Simulation summary

1. amorphous InGaZnO4 (cooled at 3 K/ps), Zn atom (bonded to 5 O; to 4 O without the defect; 2.82 Å from the defect) at interstitial H (charge +1; as a hydroxyl; nearest metals Ga at 2.5 Å, Zn at 2.7 Å, Zn at 2.7 Å, In at 2.8 Å and Zn at 2.8 Å): r²SCAN (remark: such values missed their lab check; a learned potential made the glass) ⁶⁷Zn quadrupolar coupling constant C_Q 32.7 MHz, ηQ 0.36